DFT results

compound; space group; case; functional; cell parameter a [angstrom]; unit-cell edge length b [angstrom]; unit-cell edge length c [angstrom]; mean dopant–neighbour distance over the 4 closest atoms [angstrom]; volume change per atom [%]
PtRb₂Te₂; #12; lithium dopant on a platinum site, substitution level 1/7; r²SCAN; 9.145; 10.75; 4.063; 2.842; 1.158